{"formula": "gaseous C2H5Br", "case": "name: bromoethane", "xc": "ωB97M-V without VV10//ωB97X-D3(BJ)", "dipole moment [D]": 2.07, "mean static electronic polarisability [Å³]": 7.38}